Simulation summary

N12 gives RbCaH<sub>2</sub>F (No. 123) (-0.8% uniaxial deformation along [100]) a low-frequency dielectric constant of 12.2. HSEsol gives NaAgS (No. 216) a calculated energy band gap of 1.26 eV. PET-MAD-S 1.6 (machine-learned potential) predicts that SrCaSn (No. 62) has an ω<sub>max</sub>(Γ) of the simulation cell of 185.8 1/cm. SOGGA11 gives In<sub>4</sub>GaN<sub>5</sub> (No. 44) a volume of 14.8 Å^3/atom. r²SCAN gives Sn<sub>3</sub>Si<sub>5</sub>GeC<sub>3</sub> (No. 8) ((001)-plane biaxial strain: +3%, cell clamped out of plane) an average nearest-neighbour interatomic distance of 2.134 Å, a minimum distance from C to its nearest neighbors of 1.905 Å and a maximum first-shell bond length around carbon of 2.309 Å. vdW-DF2 gives K<sub>2</sub>SCl<sub>4</sub> (No. 139) a c<sub>33</sub> of 26.54 GPa, a c<sub>44</sub> of 7.53 GPa, a Poisson's ratio (Hill) of 0.276, a polycrystalline P-wave velocity of 3.700 km/s, a v<sub>t</sub> (polycrystal) of 2.057 km/s and a Θ<sub>D</sub> (elastic) of 219.6 K. r²SCAN predicts that Ta<sub>2</sub>V<sub>2</sub>C<sub>3</sub> (No. 160) (lattice fixed to that of Ta<sub>2</sub>Nb<sub>2</sub>C<sub>3</sub>) (remark: doubtful) has a bulk resistivity at room temperature of 195.3 μΩ-cm. r2SCAN+D3(BJ) predicts that Ga<sub>2</sub>AlAs<sub>2</sub>P (No. 8) has a hole effective mass (harmonic mean over directions) of 0.261 m_e.